Calculations on Mg GB diffusion in bcc Mo (along the Σ3(112)[1-10] STGB) with r2SCAN (remark: this method missed its lab check) yield an E(substitutional Mg) − E(most stable Mg state there) of 0.00 eV and an energy of the Mg_Mo–V_Mo pair relative to the most stable Mg state there of 2.47 eV.